DFT results

## tetragonal Ga2MgSrZn (space group I-4m2)
vdW-DF-cx results
DOS near E_F (about ±0.2 eV): 0.425 states/eV per atom

## hexagonal Al6Ti2Y (space group P6/mmm), in the YSc2Al6 lattice
r²SCAN results
DOS near E_F (about ±0.2 eV): 0.488 states/eV per atom

## Cu2HfAs2 (space group P-3m1)
LAK results
DOS near E_F (about ±0.2 eV): 0.116 states/eV per atom

## tetragonal RuSn2 (space group I4/mcm), biaxial ε_∥ = +2%, (110) plane
optB88-vdW results
DOS near E_F (about ±0.2 eV): 0.717 states/eV per atom
elastic strain energy: 9.295 meV atom⁻¹
⟨σ_∥⟩ (tension positive): 3.415 GPa

## orthorhombic CoGe4Mn2NiY2 (space group C222)
optB88-vdW results
DOS near E_F (about ±0.2 eV): 0.864 states/eV per atom
spin polarisation of the electronic states near the Fermi level: -6.44 %
maximum local spin moment: 2.794 μB

## CdFe2SiP (space group I4mm)
LDA (VWN) results
remark: doubtful: the average over energy may be far from the value at the Fermi level itself, and can even change the other way
DOS near E_F (about ±0.2 eV): 0.812 states/eV per atom

## tetragonal AlCdPt2 (space group P4/mmm), in the Pt2CdZn lattice
LDA (VWN)+SOC results
DOS near E_F (about ±0.2 eV): 0.365 states/eV per atom
mean Fermi velocity ⟨v_F⟩: 6.162 10⁵ m/s

## trigonal C4Si4SnTa (space group P3m1)
optB88-vdW results
DOS near E_F (about ±0.2 eV): 0.373 states/eV per atom